Computed values

cubic zirconium(III) nitride (ZrN) in No. 225, unsupported (100) film with a thickness of 0.23 nm, made, 1 monolayer, 300 K, transport along [011] by PBEsol on rescaled r2SCAN geometries (remark: not checked against measurements; a slightly lower magnetic state may exist) => ballistic-limit G/W (chemical potential shift Δμ = -0.2 eV) 3.53 G₀/nm, ballistic-limit G/W (chemical potential shift Δμ = -0.1 eV) 4.11 G₀/nm, ballistic-limit G/W (chemical potential shift Δμ = +0.1 eV) 5.02 G₀/nm, ballistic-limit G/W (chemical potential shift Δμ = +0.2 eV) 5.43 G₀/nm